Sc₄SiTe₃ [I4/mmm, No. 139], antimony dopant on a silicon site, 1 in 4 / hybrid DFT (HSE06) / substitution energy: -0.82 eV
ordered Hf₃.₅Ti₀.₅Ru [P1, No. 1] / DFT (r2SCAN) / D_calc: 12.81 g/cm^3 / mean NN distance: 2.746 Å / unit cell dimension a: 5.663 Å / b lattice parameter: 5.749 Å / lattice parameter c: 6.500 Å / mean separation ⟨d⟩ between titanium and its 14 closest neighbors: 3.143 Å
AuLiP₂ [C2/m, No. 12], cadmium dopant on a gold site, 1 in 12 / DFT-PBEsol / calculated highest occupied to lowest unoccupied eigenvalue gap: 0.000 eV
IrTa [Pmma, No. 51], (001) facet, 4.8 Å film / hybrid DFT (HSE06) / WF: 4.61 eV
NaCsSb [I4/mmm, No. 139], (100) facet, 8.2 Å film / hybrid DFT (HSE06) / calculated bandgap: 0.00 eV
AgPdSrSi₂ [I4̄m2, No. 119], lanthanum dopant on a strontium site, 1 in 5 / MGGAC / N(E) within ~0.4 eV of E_F: 0.389 states/eV per atom
La₂OS₂, film with its surfaces parallel to the (010) planes, about 8 Å thick (on the ordered crystal's own axes) / DFT-PBEsol / unit cell dimension a: 4.066 Å / b lattice parameter: 7.156 Å / mean NN distance: 2.520 Å / thickness d from the bottommost to the topmost atom: 6.029 Å
Al₃IrFe₂ [P4/mmm, No. 123] / PBEsol+SOC / N(E) within ~0.2 eV of E_F: 0.681 states/eV per atom / max. atomic spin moment m_s: 0.627 μ_B / maximum absolute site-resolved orbital moment m_orb: 0.034 μ_B
fluorite-type platinum dialuminide, molybdenum dopant on a platinum site, 1 in 16 / M06-SX / N(E) within ~0.4 eV of E_F: 0.281 states/eV per atom
Co₂La [P6/mmm, No. 191] / DFT-PBEsol / net spin moment: 0.44 μB/atom
CuAg₉ [P4/m, No. 83], (110) facet, 18.0 Å film / DFT (r2SCAN) / mean NN distance: 2.797 Å / slab thickness d between the centres of the outermost atoms: 17.11 Å / minimum atomic pair distance r_min: 2.717 Å
Cd4ZnSe5 [R3m], (11-20) surface, 6.3 Å film / PET-OMat-S (machine-learned potential) / γ_surf: 0.28 J/m^2
Pt₈Co₇Fe [C2/m, No. 12] / DFT-PBEsol / unit cell dimension a: 8.256 Å / b lattice parameter: 3.770 Å / lattice parameter c: 13.46 Å
VCr₃MgS₈ [R3m, No. 160], lead dopant on a chromium site, 1 in 6 / DFT-PBEsol / net spin magnetisation per cell: 14 μ_B / max. atomic spin moment m_s: 2.689 μ_B
W2B [I4/mcm], O substituting for B, 25% O / hybrid DFT (HSE06) / N(E) within ~0.4 eV of E_F: 0.388 states/eV per atom
pentamagnesium digallide (Mg₅Ga₂) [C2/c, No. 15], (001) facet, 11.3 Å film / MGGAC / N(E) within ~0.2 eV of E_F: 0.318 states/eV per atom
ordered In₀.₂₅Al₀.₇₅Sb [R3m, No. 160] / hybrid DFT (HSE06) / E_form: -0.26 eV per atom
InAu₂Zr₃ [P4/mmm, No. 123], titanium dopant on a zirconium site (next to 4 Au, 4 In and 4 Zr), 1 in 12 / DFT (r2SCAN) / substitution energy: 0.44 eV
barium titanate (BaTiO₃) [C2/m, No. 12], (001) facet, 6.0 Å film / GAM (remark: doubtful: it includes the strain energy of another functional's geometry) / γ_surf: 0.72 J/m^2
titanium monosilicide (TiSi), film with its surfaces parallel to the (010) planes, about 8 Å thick / DFT-PBEsol / WF: 3.65 eV
TaMoSe2Te2 [P3m1], Sb substituting for Te (site 1 of 4), 1 in 12 / hybrid DFT (HSE06) (remark: doubtful) / net spin magnetisation per cell: 6.053 μ_B / max. atomic spin moment m_s: 0.610 μ_B
CoTaSi [Pnma, No. 62], hafnium dopant on a tantalum site, 1 in 8 / DFT (r2SCAN) / unit cell dimension a: 6.201 Å / b lattice parameter: 3.647 Å / lattice parameter c: 6.986 Å / ⟨d_NN⟩ (dopant site, 11-fold coordination): 2.750 Å / volumetric strain based on volume per atom: 1.011 %
Co₃FeSc₄ [I4/mmm, No. 139], (100) facet, 8.7 Å film / r2SCAN+rVV10 / N(E) within ~0.2 eV of E_F: 0.685 states/eV per atom / max. atomic spin moment m_s: 2.622 μ_B
Cd2Zn3O5 [Imm2] / DD-RSH-CAM / calculated largest gap near E_F: 2.422 eV / calculated highest occupied to lowest unoccupied eigenvalue gap: 2.422 eV [experimental value: Cd0.4Zn0.6O (alloy, wurtzite, P63mc): optical gap = 2.95 eV (direct, electrodeposited polycrystalline film, optical transmission)]
Mn₂₃C₆ [Fm3̄m, No. 225] / PBEsol+DMFT / maximum dynamically screened moment of a d shell in the paramagnetic state: 1.098 μ_B / largest equal-time local magnetic moment of any d shell: 2.300 μ_B
In₆N₂P₃As [P3m1, No. 156], selenium dopant on a phosphorus site (site 1 of 3), 1 in 9 / DFT (r2SCAN) / unit cell dimension a: 3.997 Å / lattice parameter c: 19.83 Å / ⟨d_NN⟩ (dopant site, 4-fold coordination): 2.696 Å / volumetric strain based on volume per atom: 1.299 %
PdPt₄Ru [P4/mmm, No. 123] / hybrid DFT (HSE06) (remark: doubtful: the cells may be in different spin or electronic states, so their differences needn't come from the stated change) / N(E) within ~0.4 eV of E_F: 0.922 states/eV per atom
VMo₃Te₈ [Pmm2, No. 25], antimony dopant on a tellurium site (site 2 of 4), 1 in 16 / v2-sregTM / N(E) within ~0.4 eV of E_F: 0.519 states/eV per atom / DOS spin polarization near E_F: -9.31 % / net spin magnetisation per cell: 1.323 μ_B / max. atomic spin moment m_s: 0.836 μ_B
Mn₂RaO₃ [C2/m, No. 12], neutral manganese vacancy, 36-atom cell, from the pure elements / r2SCAN+rVV10 (remark: doubtful: it includes the strain energy of another functional's geometry) / energy of formation: 1.54 eV
SnHf₄Se₁₀ [C2/m, No. 12], neutral selenium vacancy (site 2 of 5), 30-atom cell, from the pure elements / rev-vdW-DF2 (remark: doubtful: it includes the strain energy of another functional's geometry) / energy of formation: 2.17 eV
cadmium oxide (CdO) [P6₃/m, No. 176], (101̄0) facet, 19.7 Å film / TM (remark: doubtful: it includes the strain energy of another functional's geometry) / γ_surf: 0.87 J/m^2 [experimental value: CdO (Fm-3m): mean surface energy = 0.5 J/m² (rough surface enthalpy from heat of dissolution of powder, heat of solution calorimetry)]
LaCo2AsN [Cmcm], (100) surface, 5.6 Å film / DFT (r2SCAN) / N(E) within ~0.2 eV of E_F: 0.536 states/eV per atom / DOS spin polarization near E_F: -8.35 % / max. atomic spin moment m_s: 1.256 μ_B